We ran r2SCAN+U on monoclinic Ag4Ni3O10Sb2 [C2/m, no. 12] and found that its u_rms(Ag) along a at 298 K is 0.116 Å, its RMS atomic displacement (Ag, b axis, 298 K) is 0.120 Å, its rms displacement of Ag along c at 298 K is 0.094 Å, its u_rms(Ni) along a at 298 K is 0.067 Å, its RMS atomic displacement (Ni, b axis, 298 K) is 0.069 Å and its rms displacement of Ni along c at 298 K is 0.095 Å.
We ran r²SCAN on monoclinic Cr2K3NaO8 and found that its u_rms(K) along a at 298 K is 0.165 Å, its RMS atomic displacement (K, b axis, 298 K) is 0.145 Å, its rms displacement of K along c at 298 K is 0.130 Å, its u_rms(Na) along a at 298 K is 0.113 Å, its RMS atomic displacement (Na, b axis, 298 K) is 0.118 Å and its rms displacement of Na along c at 298 K is 0.127 Å.
When xenotime-type dysprosium orthoarsenate is calculated with r²SCAN, the rms displacement of Dy along c at 298 K is 0.057 Å, the u_rms of Dy perpendicular to c at 298 K is 0.067 Å, the rms displacement of As along c at 298 K is 0.053 Å, the u_rms of As perpendicular to c at 298 K is 0.066 Å, the rms displacement of O along c at 298 K is 0.076 Å and the u_rms of O perpendicular to c at 298 K is 0.096 Å.
We ran r2SCAN+rVV10 on monoclinic PaS4Y [C2/m, no. 12] and found that its u_rms(Y) along a at 298 K is 0.148 Å, its RMS atomic displacement (Y, b axis, 298 K) is 0.085 Å, its rms displacement of Y along c at 298 K is 0.088 Å, its u_rms(Pa) along a at 298 K is 0.123 Å, its RMS atomic displacement (Pa, b axis, 298 K) is 0.071 Å and its rms displacement of Pa along c at 298 K is 0.085 Å.